Relaxed structures from a DFT study of F on O's site in a stack of amorphous HfO2 and amorphous SiO2 between TiN(001) electrodes with 1.7 more O per nm²

They can include metastable forms and reference structures, such as a clean host or a free molecule. Learned potentials proposed many of the starting structures, and made any amorphous part.

A periodic cell (FHf35N65O121Si24Ti65, net moment 1 μB), relaxed in r2SCAN:
311
Lattice="10.79 0 0 0 10.79 0 -0.2897 2.055 31.5144" pbc="T T T"
N 6.364 0.292 0.047
N 5.517 4.417 0.024
N 0.549 7.725 0.007
N 8.844 9.414 0.034
N 2.227 10.225 0.037
N 3.914 1.943 0.055
N 8.038 2.741 0.107
Ti 3.468 4.014 0.147
N 9.682 5.277 0.076
Ti 0.984 5.693 0.14
Ti 5.099 6.49 0.147
N 7.168 6.881 0.068
Ti 2.627 8.141 0.145
N 4.667 8.55 0.057
Ti 4.294 10.628 0.083
Ti 5.943 2.331 0.169
Ti 6.396 0.261 2.146
N 8.456 0.686 2.101
Ti 10.529 1.096 2.079
N 1.793 1.514 2.084
Ti 3.842 1.904 2.136
N 5.96 2.337 2.132
Ti 8.091 2.747 2.12
N 10.109 3.174 2.087
Ti 1.353 3.537 2.132
N 3.458 4.001 2.123
N 7.613 4.825 2.107
Ti 9.648 5.247 2.125
N 0.958 5.665 2.109
Ti 3.035 6.078 2.128
N 5.124 6.497 2.123
Ti 7.227 6.923 2.122
N 9.265 7.332 2.09
Ti 0.501 7.773 2.138
N 2.615 8.163 2.119
N 6.791 8.985 2.091
Ti 8.856 9.41 2.11
N 0.133 9.826 2.073
Ti 2.187 10.271 2.115
N 4.293 10.644 2.122
Ti 5.578 4.424 2.165
Ti 4.724 8.587 2.154
N 10.519 1.103 4.236
Ti 5.954 2.329 4.225
N 8.029 2.754 4.25
N 1.376 3.583 4.232
Ti 3.447 4.002 4.226
N 5.538 4.416 4.243
N 9.68 5.248 4.231
Ti 0.974 5.672 4.211
Ti 5.112 6.495 4.22
N 7.201 6.905 4.245
N 0.551 7.748 4.228
Ti 2.622 8.156 4.233
N 4.714 8.57 4.246
Ti 6.798 8.992 4.232
N 8.859 9.401 4.221
Ti 4.289 10.649 4.246
N 6.375 11.052 4.247
Ti 8.444 0.688 4.296
Ti 1.801 1.511 4.294
N 3.865 1.926 4.26
Ti 10.095 3.165 4.28
Ti 7.618 4.824 4.272
N 3.041 6.081 4.251
Ti 9.271 7.323 4.267
Ti 0.137 9.825 4.254
N 2.21 10.237 4.259
N 5.945 2.333 6.347
Ti 1.351 3.592 6.344
N 3.445 4.007 6.33
Ti 5.535 4.42 6.318
Ti 9.675 5.25 6.323
N 5.126 6.492 6.329
Ti 0.556 7.749 6.323
N 2.638 8.158 6.345
Ti 4.73 8.563 6.332
Ti 8.87 9.389 6.332
Ti 6.374 11.033 6.347
N 8.442 0.678 6.379
Ti 10.519 1.087 6.372
N 1.789 1.515 6.384
Ti 3.864 1.937 6.416
Ti 8.011 2.761 6.392
N 10.084 3.168 6.392
N 7.606 4.826 6.369
N 0.963 5.671 6.351
Ti 3.062 6.083 6.396
Ti 7.185 6.899 6.389
N 9.275 7.318 6.379
N 6.797 8.98 6.392
N 0.143 9.815 6.379
Ti 2.211 10.226 6.408
N 4.293 10.639 6.372
Ti 8.415 0.639 8.443
Ti 1.737 1.562 8.442
Ti 5.92 2.342 8.428
Ti 10.094 3.219 8.443
Ti 3.43 4.024 8.377
N 5.511 4.417 8.37
N 9.685 5.235 8.413
Ti 0.91 5.69 8.441
Ti 5.149 6.503 8.401
N 0.563 7.744 8.435
Ti 2.646 8.154 8.423
N 4.754 8.577 8.406
N 8.88 9.385 8.413
Ti 4.356 10.571 8.387
N 3.843 1.917 8.539
N 1.338 3.62 8.453
Ti 7.596 4.779 8.451
N 3.055 6.081 8.531
N 7.214 6.895 8.544
Ti 9.328 7.309 8.467
Ti 6.827 9.034 8.545
Ti 0.113 9.757 8.464
N 6.358 11.04 8.472
N 10.516 1.096 8.552
N 8.005 2.74 8.607
N 2.252 10.225 8.702
O 2.885 8.067 10.444
O 5.823 2.471 10.475
O 7.567 4.76 10.499
O 5.179 6.45 10.53
O 9.223 7.105 10.537
O 0.185 9.891 10.483
O 8.501 11.469 10.491
O 1.655 1.903 10.598
O 3.119 4.015 10.564
O 1 5.801 10.568
O 7.133 8.898 10.603
Hf 3.844 2.088 10.689
O 10.073 3.034 10.69
Hf 3.249 6.105 10.69
Hf 7.17 6.785 10.732
Hf 7.763 2.758 10.922
Hf 10.576 0.992 11.103
Hf 2.143 9.787 11.054
O 3.949 10.831 11.215
Hf 1.017 3.931 11.392
Hf 10.471 7.057 12.037
Hf 7.892 10.132 12.039
O 1.372 8.173 12.4
O 6.794 1.125 12.485
O 1.294 11.09 12.505
O 10.474 5.031 12.625
O 2.618 5.498 12.624
O 9.409 1.071 12.731
O 3.855 2.14 12.739
O 9.353 8.796 12.745
O 7.956 3.457 12.846
O 7.141 6.651 12.841
O 6.092 9.498 12.94
O 5.074 4.461 13.146
Hf 4.906 11.177 13.205
O 1.38 3.141 13.439
Hf 6.827 4.824 13.805
O 4.158 7.7 13.847
Hf 2.307 7.157 13.852
Hf 3.374 3.892 13.967
Hf 8.02 1.738 14.101
O 10.487 6.964 14.187
Hf 6.122 7.905 14.187
Hf 1.82 1.032 14.316
O 3.332 10.351 14.252
O 8.195 10.391 14.418
Hf 10.636 4.719 14.611
Hf 9.795 8.972 14.762
O 9.646 2.928 15.049
O 1.784 5.466 15.037
O 0.189 10.705 15.005
O 5.928 11.616 14.961
O 3.501 2.078 15.084
O 6.742 3.231 15.181
O 6.031 6.143 15.21
O 1.734 8.365 15.401
O 8.541 5.188 15.479
O 7.991 8.093 15.473
O 4.193 4.225 15.827
O 5.518 9.07 15.8
Hf 3.527 9.2 16.109
O 8.157 1.454 16.246
O 1.23 2.025 16.195
Hf 5.086 2.263 16.292
Hf 7.116 10.318 16.299
Hf 10.219 1.117 16.545
O 3.475 7.006 16.5
O 10.317 7.899 16.691
Hf 8.196 3.514 16.755
O -0.06 5.316 16.755
Hf 1.401 6.798 16.82
Hf 4.996 5.7 16.853
Hf 8.635 6.708 16.905
O 9.162 10.091 16.934
O 3.138 10.913 16.883
O 6.215 3.87 17.555
O 6.073 11.578 17.581
O 9.835 2.773 17.733
O 6.713 6.754 17.669
Hf 2.217 1.57 17.957
O 4.077 2.535 18.135
O 0.478 11.064 18.088
O 1.463 8.46 18.181
O 6.98 9.334 18.189
O 8.657 4.964 18.27
O 4.068 8.972 18.444
Hf 10.306 9.225 18.395
Hf 0.06 4.28 18.599
O 1.639 5.749 18.63
O 4.436 6.249 18.744
O 9.15 7.453 18.979
Hf 5.708 7.919 19.011
O 1.438 3.055 19.069
O 7.484 2.076 19.303
Hf 5.791 3.056 19.366
Hf 6.975 10.955 19.421
Hf 2.544 9.088 19.735
O 2.677 11.299 19.774
O 8.997 10.324 19.937
Hf 2.947 5.912 20.122
Hf 8.43 5.929 20.123
O 5.274 11.975 20.209
O 0.486 9.327 20.388
O 7.04 4.304 20.597
O 4.572 4.572 20.643
O 10.189 4.777 20.559
O 6.402 6.67 20.56
O 6.094 9.361 20.601
Si 3.818 11.691 20.852
O 3.991 7.849 20.95
Si 10.046 10.08 21.18
Si 5.902 5.268 21.276
O 1.728 5.302 21.579
O 3.85 10.23 21.603
Si 4.94 9.007 21.678
O 3.616 2.151 21.857
O -0.173 11.397 21.899
Si 0.337 4.592 21.962
O 8.455 6.268 22.041
O 0.525 3.029 22.317
O 9.337 9.128 22.282
F 6.84 11.404 22.489
O 5.777 5.303 22.875
Si 0.489 1.581 23.006
O 5.507 8.75 23.156
O 10.388 5.201 23.269
O 1.995 11.888 23.405
Si 3.397 1.886 23.47
O 6.55 2.903 23.544
Si 8.956 5.933 23.524
O 0.663 8.526 23.642
Si 9.831 8.703 23.773
Si 6.303 12.126 23.81
O 4.708 11.82 23.924
Si 6.413 4.424 24.103
O 3.171 9.269 24.109
O 9.155 7.34 24.287
O 3.299 3.167 24.443
O 7.89 5.029 24.36
O 10.492 12.246 24.411
Si 4.597 8.602 24.494
O 4.285 7.042 24.782
Si 1.739 8.936 24.784
O 9.533 9.862 24.849
O 7.101 11.518 25.03
O 5.415 4.383 25.382
O 1.214 10.256 25.526
Si 10.55 10.979 25.451
Si 3.878 3.954 25.761
O 1.939 7.694 25.809
O 5.202 9.193 25.864
O 2.943 5.247 26.03
Si 3.271 6.804 26.049
Si 7.156 11.604 26.663
O 10.211 11.434 26.926
O 7.854 2.237 26.962
O 7.858 10.226 27.142
O 3.777 3.165 27.153
O 5.615 11.743 27.163
O 4.022 7.375 27.377
Si 4.936 8.729 27.432
O 8.182 4.836 27.593
O 8.668 7.52 27.614
O 1.684 12.503 27.603
O 10.162 3.065 27.84
Si 8.558 3.296 27.983
Si 0.109 12.422 28.022
Si 7.911 8.907 28.115
O 6.323 8.487 28.173
O 4.16 9.903 28.254
Si 2.826 2.583 28.354
Si 8.521 6.144 28.531
Si 4.988 11.291 28.591
O 3.909 12.4 29.181
O 2.091 3.543 29.398
O 9.784 5.654 29.441
O 8.065 2.927 29.471
O 8.671 9.316 29.471
O -0.079 11.831 29.487
O 7.326 6.518 29.562
O 6.218 11.074 29.57
Ti 8.131 2.771 31.292
Ti 1.599 3.584 31.271
Ti 9.873 5.273 31.267
Ti 8.941 9.36 31.29
Ti -0.147 11.857 31.336
Ti 7.275 6.853 31.372
Ti 6.483 11.065 31.437
N 10.255 3.191 31.506
N 1.116 5.645 31.505
N 2.751 8.135 31.494

A periodic cell (FHf35N65O121Si24Ti65), relaxed in r2SCAN:
311
Lattice="10.79 0 0 0 10.79 0 -0.2897 2.055 31.5144" pbc="T T T"
N 6.365 0.291 0.05
N 10.546 1.135 -0.002
N 1.41 3.589 -0.001
N 5.521 4.417 0.028
N 0.555 7.727 0.015
N 8.847 9.418 0.037
N 2.23 10.226 0.049
N 3.916 1.944 0.059
N 8.042 2.74 0.113
N 9.688 5.272 0.082
Ti 0.987 5.691 0.145
N 7.172 6.881 0.068
N 4.67 8.549 0.063
Ti 4.298 10.625 0.094
Ti 5.943 2.333 0.175
Ti 3.47 4.016 0.154
Ti 5.102 6.491 0.151
Ti 2.627 8.142 0.151
N 8.456 0.69 2.105
Ti 10.53 1.101 2.088
N 1.795 1.517 2.092
Ti 3.845 1.909 2.14
N 5.96 2.34 2.138
Ti 8.09 2.748 2.123
N 10.111 3.176 2.094
Ti 1.355 3.539 2.138
N 3.458 4.003 2.131
N 7.614 4.827 2.111
Ti 9.651 5.246 2.133
N 0.96 5.667 2.115
Ti 3.037 6.078 2.132
N 5.125 6.499 2.125
Ti 7.226 6.925 2.122
N 9.267 7.335 2.091
Ti 0.504 7.778 2.143
N 2.616 8.166 2.123
N 6.792 8.988 2.093
Ti 8.856 9.415 2.115
N 0.134 9.829 2.078
Ti 2.188 10.275 2.12
N 4.294 10.648 2.128
Ti 6.396 0.264 2.151
Ti 5.579 4.426 2.171
Ti 4.726 8.59 2.159
N 10.518 1.109 4.243
Ti 5.95 2.336 4.228
N 1.374 3.588 4.243
Ti 3.445 4.004 4.233
N 5.537 4.422 4.247
N 9.679 5.253 4.234
Ti 0.975 5.675 4.22
Ti 5.112 6.499 4.216
N 7.2 6.91 4.245
N 0.551 7.754 4.229
Ti 2.621 8.163 4.234
N 4.713 8.576 4.245
Ti 6.797 8.998 4.235
N 8.859 9.408 4.221
Ti 4.286 10.659 4.25
N 6.374 11.059 4.249
Ti 8.442 0.694 4.299
Ti 1.801 1.52 4.304
N 3.864 1.934 4.274
N 8.027 2.76 4.256
Ti 10.095 3.17 4.287
Ti 7.616 4.83 4.275
N 3.041 6.085 4.255
Ti 9.27 7.328 4.261
Ti 0.138 9.833 4.261
N 2.209 10.244 4.265
N 3.441 4.016 6.341
Ti 5.529 4.425 6.321
Ti 9.671 5.257 6.322
N 5.124 6.5 6.323
Ti 0.557 7.758 6.322
N 2.637 8.168 6.34
Ti 4.724 8.573 6.324
Ti 8.869 9.399 6.327
Ti 6.37 11.049 6.348
N 8.437 0.687 6.378
Ti 10.513 1.096 6.378
N 1.785 1.524 6.396
Ti 3.861 1.948 6.445
N 5.939 2.344 6.355
Ti 8.003 2.772 6.408
N 10.08 3.177 6.393
Ti 1.349 3.601 6.363
N 7.601 4.835 6.366
N 0.961 5.679 6.351
Ti 3.064 6.094 6.399
Ti 7.18 6.905 6.39
N 9.273 7.327 6.371
N 6.794 8.991 6.382
N 0.139 9.825 6.376
Ti 2.207 10.237 6.42
N 4.29 10.651 6.374
Ti 8.404 0.642 8.436
Ti 5.893 2.352 8.436
Ti 10.085 3.229 8.432
Ti 3.429 4.027 8.387
N 5.504 4.429 8.381
Ti 7.584 4.804 8.442
N 9.679 5.249 8.417
Ti 0.906 5.713 8.422
Ti 5.149 6.515 8.391
Ti 9.325 7.323 8.45
N 0.564 7.756 8.437
Ti 2.653 8.168 8.41
N 4.752 8.589 8.397
N 8.874 9.396 8.408
Ti 4.359 10.586 8.382
Ti 1.734 1.575 8.454
N 1.327 3.637 8.512
N 3.054 6.093 8.512
N 7.214 6.913 8.532
Ti 6.818 9.044 8.506
Ti 0.105 9.76 8.451
N 6.35 11.054 8.475
N 10.509 1.101 8.567
N 3.828 1.926 8.6
N 7.99 2.753 8.605
N 2.251 10.24 8.728
O 2.911 8.102 10.443
O 8.49 0.684 10.495
O 5.788 2.486 10.522
O 7.555 4.795 10.518
O 5.186 6.474 10.525
O 9.222 7.143 10.526
O 0.162 9.87 10.491
O 1.642 1.886 10.619
O 1.033 5.853 10.577
Hf 3.261 6.137 10.647
O 7.113 8.928 10.591
Hf 3.826 2.112 10.739
O 10.042 3.017 10.672
O 3.092 4.028 10.656
Hf 7.167 6.825 10.699
Hf 7.744 2.787 10.849
Hf 2.148 9.822 10.995
Hf 10.559 0.969 11.069
Hf 0.957 3.935 11.281
O 3.956 10.86 11.293
Hf 10.52 7.105 11.97
Hf 7.881 10.118 12.011
O 1.407 8.256 12.375
O 6.795 1.083 12.491
O 10.472 5.079 12.539
O 1.295 11.094 12.521
O 9.44 0.967 12.74
O 2.823 5.665 12.662
O 8.006 3.426 12.777
O 7.104 6.724 12.829
O 9.344 8.797 12.751
O 3.761 2.107 12.936
O 6.083 9.46 12.954
O 5.151 4.391 13.078
Hf 4.933 11.132 13.195
O 1.375 3.256 13.403
Hf 6.901 4.854 13.675
Hf 3.372 4.021 13.87
Hf 2.283 7.253 13.852
Hf 8.106 1.705 14.059
O 10.649 7.006 14.12
O 4.132 7.899 14.152
Hf 1.804 1.057 14.298
Hf 6.187 7.942 14.278
O 3.345 10.456 14.408
Hf -0.054 4.73 14.51
O 8.161 10.369 14.514
Hf 9.777 8.963 14.738
O 9.695 2.994 14.936
O 5.958 11.706 14.918
O 1.876 5.494 14.97
O 6.929 3.292 15.067
O 0.156 10.66 15.068
O 6.137 6.122 15.231
O 8.693 5.283 15.378
O 8.017 8.034 15.392
O 3.396 2.092 15.484
O 1.747 8.337 15.494
O 4.286 4.344 15.658
O 5.619 9.176 15.911
O 1.12 1.941 16.137
Hf 5.291 2.485 16.075
Hf 3.592 9.095 16.078
O 8.279 1.466 16.228
Hf 7.094 10.513 16.471
Hf 8.447 3.567 16.582
O 3.525 6.981 16.57
O 0.141 5.083 16.698
O 10.25 7.733 16.713
Hf 1.444 6.698 16.834
Hf 8.51 6.706 16.841
Hf 10.275 11.744 16.753
Hf 5.058 5.673 16.895
O 9.093 9.98 17.07
O 2.814 10.636 17.169
O 6.478 3.928 17.424
O 5.979 1.166 17.468
Hf 2.587 1.87 17.561
O 6.652 6.912 17.663
O 9.871 2.704 17.763
O 4.265 2.884 17.991
O 8.757 4.984 18.176
O 1.352 8.266 18.204
O 0.497 10.803 18.263
O 6.854 9.603 18.435
O 4.021 8.926 18.468
Hf 10.207 8.979 18.473
Hf 0.134 4.247 18.579
O 1.654 5.748 18.707
O 1.549 3.013 18.766
O 4.443 6.215 18.777
Hf 6.067 2.695 19.049
Hf 2.298 9.814 19.041
O 9.001 7.401 19.07
Hf 5.617 7.908 19.089
O 7.707 1.638 19.315
O 2.874 11.74 19.581
Hf 7.198 10.701 20.026
Hf 8.372 5.776 20.107
O 9.131 10.077 20.145
Hf 2.998 5.939 20.232
O 5.399 11.929 20.317
O 6.909 4.106 20.425
O 0.677 9.216 20.406
O 6.382 6.493 20.518
O 10.155 4.617 20.551
O 4.36 4.584 20.743
O 5.926 9.172 20.757
Si 3.876 11.756 20.835
O 3.816 7.656 21.052
Si 5.818 5.086 21.196
Si 10.29 9.883 21.297
O 3.647 10.217 21.406
O 1.668 5.24 21.548
Si 4.621 8.919 21.696
O 3.646 2.123 21.928
Si 0.315 4.481 21.954
O 8.445 6.12 22.021
O -0.025 11.261 21.95
O 0.551 2.924 22.34
O 9.538 8.947 22.373
F 6.984 11.243 22.481
O 5.835 5.106 22.806
Si 0.552 12.279 23.066
O 5.296 8.771 23.151
O 10.384 5.095 23.266
Si 3.456 1.785 23.518
O 6.604 2.75 23.511
Si 8.946 5.808 23.514
O 2.045 11.813 23.507
Si 6.363 11.986 23.803
O 0.686 8.301 23.894
Si 9.871 8.54 23.91
O 4.774 11.665 23.868
Si 6.445 4.276 24.066
O 7.914 4.875 24.347
O 9.096 7.2 24.318
O 3.108 9.253 24.281
O 10.488 12.127 24.425
O 3.377 3.039 24.515
Si 4.543 8.564 24.562
O 4.258 6.993 24.817
O 9.521 9.745 24.919
Si 1.729 8.836 25.004
O 7.142 11.42 25.046
O 5.472 4.274 25.363
Si 10.512 10.897 25.513
O 1.16 10.168 25.677
Si 3.947 3.866 25.803
O 5.243 9.109 25.904
O 3.008 5.16 26.064
Si 3.338 6.713 26.145
O 2.007 7.635 26.052
Si 7.157 11.562 26.688
O 7.815 2.221 26.963
O 10.165 11.437 26.954
O 3.842 3.105 27.205
O 7.881 10.203 27.173
O 5.603 11.668 27.155
O 4.162 7.247 27.443
Si 4.995 8.653 27.48
O 8.168 4.827 27.595
O 8.703 7.504 27.631
O 1.669 12.516 27.574
O 10.139 3.064 27.827
Si 8.534 3.283 27.982
Si 0.099 12.432 28.024
O 6.377 8.477 28.234
Si 7.959 8.89 28.152
O 4.177 9.819 28.274
Si 2.828 2.54 28.367
Si 8.533 6.124 28.541
Si 4.979 11.23 28.597
O 3.876 12.316 29.183
O 2.105 3.511 29.405
O 9.794 5.628 29.446
O 8.056 2.915 29.473
O 8.727 9.312 29.492
O -0.061 11.848 29.493
O 7.342 6.505 29.571
O 6.22 11.062 29.57
Ti 8.13 2.769 31.298
Ti 1.607 3.58 31.284
Ti 9.877 5.267 31.279
Ti 8.955 9.361 31.321
Ti -0.146 11.864 31.345
Ti 7.281 6.853 31.379
Ti 6.488 11.064 31.442
N 2.753 8.135 31.497

A periodic cell (Hf35N65O122Si24Ti65), relaxed in r2SCAN:
311
Lattice="10.79 0 0 0 10.79 0 -0.2897 2.055 31.5144" pbc="T T T"
N 6.37 0.286 0.047
N 5.525 4.412 0.025
N 0.558 7.723 0.01
N 8.851 9.412 0.032
N 2.234 10.221 0.047
N 3.92 1.939 0.059
N 8.046 2.732 0.108
N 9.692 5.27 0.076
Ti 0.991 5.688 0.141
Ti 5.106 6.486 0.145
N 7.179 6.877 0.064
Ti 2.632 8.136 0.147
N 4.675 8.544 0.064
Ti 4.301 10.617 0.084
Ti 5.947 2.327 0.171
Ti 3.474 4.011 0.15
Ti 6.402 0.258 2.148
N 8.461 0.683 2.105
Ti 10.533 1.094 2.081
N 1.799 1.511 2.091
Ti 3.848 1.902 2.139
N 5.965 2.334 2.134
Ti 8.095 2.742 2.119
N 10.115 3.171 2.091
Ti 1.359 3.532 2.134
N 3.463 3.997 2.128
N 7.619 4.821 2.108
Ti 9.654 5.242 2.125
N 0.964 5.661 2.111
Ti 3.04 6.073 2.13
N 5.13 6.493 2.122
Ti 7.234 6.921 2.12
N 9.272 7.33 2.091
Ti 0.506 7.772 2.139
N 2.62 8.16 2.119
N 6.797 8.982 2.089
Ti 8.86 9.41 2.108
N 0.138 9.824 2.075
Ti 2.192 10.27 2.12
N 4.298 10.641 2.123
Ti 5.585 4.42 2.167
Ti 4.732 8.584 2.156
N 10.523 1.102 4.239
Ti 5.956 2.33 4.226
N 1.379 3.582 4.239
Ti 3.45 3.999 4.231
N 5.542 4.415 4.246
N 9.684 5.247 4.233
Ti 0.977 5.67 4.214
Ti 5.117 6.493 4.218
N 7.205 6.904 4.243
N 0.555 7.747 4.227
Ti 2.627 8.155 4.233
N 4.719 8.569 4.245
Ti 6.802 8.991 4.235
N 8.863 9.401 4.22
Ti 4.293 10.651 4.248
N 6.379 11.052 4.248
Ti 8.447 0.688 4.298
Ti 1.805 1.512 4.303
N 3.868 1.927 4.27
N 8.032 2.753 4.252
Ti 10.099 3.164 4.286
Ti 7.622 4.824 4.274
N 3.046 6.079 4.253
Ti 9.274 7.322 4.265
Ti 0.141 9.826 4.258
N 2.214 10.238 4.262
N 3.446 4.008 6.34
Ti 5.535 4.42 6.322
Ti 9.677 5.25 6.325
N 5.129 6.493 6.326
Ti 0.559 7.75 6.322
N 2.641 8.161 6.342
Ti 4.732 8.566 6.327
Ti 8.872 9.392 6.33
Ti 6.375 11.04 6.348
N 8.442 0.68 6.381
Ti 10.519 1.089 6.376
N 1.79 1.517 6.395
Ti 3.864 1.941 6.436
N 5.944 2.336 6.356
Ti 8.008 2.763 6.399
N 10.085 3.17 6.394
Ti 1.353 3.593 6.358
N 7.607 4.827 6.371
N 0.966 5.671 6.352
Ti 3.066 6.085 6.397
Ti 7.188 6.9 6.385
N 9.278 7.32 6.377
N 6.8 8.983 6.389
N 0.144 9.817 6.378
Ti 2.213 10.23 6.41
N 4.295 10.644 6.375
Ti 8.412 0.641 8.443
Ti 5.902 2.346 8.44
Ti 10.089 3.219 8.438
Ti 3.429 4.021 8.39
N 5.509 4.421 8.376
N 9.686 5.239 8.418
Ti 0.915 5.702 8.434
Ti 5.154 6.507 8.396
N 0.567 7.748 8.434
Ti 2.654 8.162 8.416
N 4.757 8.583 8.398
N 8.88 9.388 8.409
Ti 4.359 10.58 8.386
Ti 1.741 1.562 8.456
N 1.333 3.626 8.489
Ti 7.593 4.789 8.455
N 3.06 6.085 8.52
N 7.217 6.903 8.538
Ti 9.328 7.312 8.465
Ti 6.826 9.038 8.533
Ti 0.112 9.756 8.456
N 6.356 11.046 8.474
N 10.514 1.095 8.556
N 3.835 1.921 8.596
N 7.996 2.744 8.606
N 2.254 10.23 8.708
O 2.908 8.092 10.433
O 5.794 2.482 10.505
O 7.557 4.779 10.505
O 5.189 6.464 10.515
O 9.227 7.128 10.53
O 0.177 9.872 10.484
O 8.495 11.468 10.492
O 1.649 1.874 10.607
O 3.093 4.022 10.634
O 1.038 5.838 10.573
O 7.122 8.916 10.591
O 10.052 3.012 10.676
Hf 3.26 6.129 10.676
Hf 7.175 6.813 10.732
Hf 3.83 2.105 10.759
Hf 7.745 2.762 10.905
Hf 2.148 9.809 11.035
Hf 10.563 0.967 11.094
Hf 0.96 3.936 11.325
O 3.947 10.852 11.276
Hf 10.516 7.119 12.005
Hf 7.878 10.123 12.041
O 1.426 8.24 12.388
O 6.795 1.103 12.482
O 10.47 5.085 12.55
O 1.281 11.086 12.524
O 9.418 0.99 12.737
O 2.8 5.645 12.662
O 7.987 3.442 12.795
O 7.106 6.726 12.831
O 9.351 8.804 12.751
O 3.773 2.106 12.903
O 6.078 9.471 12.947
O 5.127 4.391 13.094
Hf 4.927 11.136 13.231
O 1.366 3.238 13.391
Hf 6.87 4.867 13.713
Hf 3.358 4.001 13.911
Hf 2.305 7.243 13.884
Hf 8.077 1.697 14.096
O 10.623 7.008 14.13
O 4.14 7.919 14.142
Hf 1.784 1.056 14.324
Hf 6.204 7.971 14.311
O 3.333 10.47 14.41
Hf -0.095 4.745 14.536
O 8.149 10.364 14.499
Hf 9.756 8.98 14.773
O 9.671 2.994 14.948
O 5.939 11.723 14.92
O 1.85 5.479 14.978
O 6.907 3.288 15.079
O 0.144 10.681 15.072
O 6.091 6.145 15.211
O 3.37 2.137 15.429
O 8.655 5.276 15.383
O 8.023 8.009 15.404
O 1.744 8.359 15.481
O 4.276 4.366 15.677
O 5.621 9.196 15.927
O 1.109 1.965 16.137
Hf 5.261 2.502 16.091
Hf 3.588 9.105 16.11
O 8.258 1.463 16.251
O 3.506 6.989 16.549
Hf 8.409 3.57 16.607
Hf 7.073 10.522 16.606
O 0.069 5.159 16.709
O 10.26 7.791 16.699
Hf 1.427 6.731 16.848
Hf 10.264 11.765 16.767
Hf 5.064 5.695 16.922
Hf 8.562 6.702 16.877
O 9.092 9.997 17.066
O 2.814 10.664 17.165
O 6.445 3.94 17.427
O 5.964 1.201 17.482
Hf 2.554 1.891 17.588
O 6.68 6.916 17.647
O 9.861 2.727 17.762
O 4.231 2.89 17.98
O 8.726 4.97 18.194
O 1.35 8.296 18.199
O 0.498 10.83 18.257
O 4.022 8.941 18.428
Hf 10.2 9.019 18.499
O 6.859 9.638 18.502
Hf 0.107 4.281 18.594
O 1.638 5.765 18.695
O 1.518 3.045 18.772
O 4.442 6.261 18.77
O 9.038 7.382 19.047
Hf 6.057 2.694 19.081
Hf 5.664 7.985 19.064
Hf 2.311 9.82 19.061
O 7.677 1.654 19.382
O 2.8 11.768 19.575
Hf 8.358 5.785 20.125
Hf 2.996 5.959 20.225
O 9.152 10.085 20.155
Hf 7.209 10.791 20.321
O 5.315 11.955 20.264
O 6.902 4.141 20.426
O 0.687 9.222 20.396
O 6.382 6.53 20.514
O 10.143 4.611 20.56
O 4.362 4.617 20.743
O 5.861 9.183 20.747
Si 3.815 11.786 20.823
O 3.735 7.678 21.061
Si 5.816 5.124 21.203
Si 10.307 9.884 21.309
O 3.579 10.226 21.353
O 1.663 5.233 21.527
Si 4.564 8.935 21.684
O 3.582 2.149 21.914
Si 0.32 4.47 21.957
O 8.448 6.131 22.03
O 0.031 11.236 21.981
O 7.092 11.241 22.291
O 0.557 2.916 22.354
O 9.58 8.913 22.369
O 5.844 5.131 22.812
O 5.244 8.768 23.131
Si 0.588 12.273 23.089
O 10.394 5.098 23.265
Si 3.505 1.765 23.51
O 6.599 2.752 23.479
Si 8.952 5.803 23.521
O 2.075 11.813 23.548
Si 6.458 11.927 23.607
O 4.826 11.643 23.757
O 0.699 8.288 23.93
Si 9.884 8.53 23.914
Si 6.458 4.253 24.047
O 7.926 4.863 24.345
O 9.105 7.192 24.331
O 3.102 9.274 24.338
O 10.515 12.124 24.446
O 3.428 3.011 24.523
Si 4.537 8.57 24.56
O 4.247 6.998 24.813
O 9.525 9.741 24.914
Si 1.728 8.827 25.047
O 7.135 11.433 24.976
O 5.501 4.285 25.366
Si 10.511 10.889 25.519
O 1.146 10.147 25.733
Si 3.984 3.857 25.795
O 5.27 9.09 25.899
O 3.03 5.143 26.06
Si 3.348 6.699 26.145
O 2.012 7.617 26.087
Si 7.142 11.563 26.595
O 7.807 2.213 26.938
O 10.153 11.432 26.962
O 7.864 10.209 27.135
O 5.604 11.665 27.131
O 3.863 3.108 27.212
O 4.184 7.23 27.442
Si 5.009 8.64 27.467
O 8.164 4.824 27.592
O 8.705 7.508 27.628
O 1.667 12.525 27.571
O 10.13 3.063 27.826
Si 8.521 3.27 27.952
Si 0.096 12.433 28.01
Si 7.958 8.907 28.117
O 6.385 8.477 28.242
O 4.189 9.81 28.263
Si 2.842 2.536 28.351
Si 8.533 6.125 28.525
Si 4.986 11.226 28.565
O 3.88 12.304 29.174
O 2.116 3.502 29.404
O 9.794 5.631 29.439
O 8.052 2.908 29.457
O 8.726 9.325 29.47
O -0.053 11.856 29.491
O 7.347 6.497 29.569
O 6.213 11.062 29.566
Ti 8.132 2.766 31.271
Ti 1.614 3.576 31.259
Ti 9.883 5.263 31.261
Ti 8.956 9.36 31.287
Ti -0.138 11.86 31.329
Ti 7.285 6.848 31.366
Ti 6.488 11.058 31.419
N 10.26 3.187 31.507
N 1.124 5.638 31.507
N 2.758 8.13 31.496
